crystal; method; remark; formation energy [eV/atom]
Ge₃₆Se₂₇Te₂₅Sb₁₂ glass; r2SCAN+D3; a learned potential made the glass; -0.047
amorphous La45Si35Sc20 oxide; r2SCAN; a learned potential made the glass; -3.471
S₆₂As₃₈ glass; r2SCAN+D3; a learned potential made the glass; -0.062
Te₄₃.₇As₃₅S₁₂.₃Si₉ glass; r2SCAN+D3; a learned potential made the glass; -0.012